Calculated properties

Si(100)-(2×1), with one I on each dimer atom, etch step (*Si)2(*SiI)SiI + I2(g) → (*Si)2SiI2 + *SiI2 (I2 breaking the Si-Si dimer bond), 1.18 nm² cell / RPBE//r2SCAN+rVV10 (remark: r2SCAN+rVV10 missed its lab check on barriers; a ligand bridges two atoms, which the equation doesn't show; a lower path may exist; includes the strain of a crowded layer; other bonds change too) / Ea,rev 0.61 eV